Simulation summary

Mo2GeSi3 (space group P4mm), (110) surface, 4.6 Å film by r²SCAN → density of states N(E) averaged over approximately E_F ± 0.2 eV 0.619 states/eV per atom
GaAgAuSc (110) surface (space group F4̄3m, no. 216), t_film = 9.2 Å by DFT-LDA → density of states N(E) averaged over approximately E_F ± 0.2 eV 0.541 states/eV per atom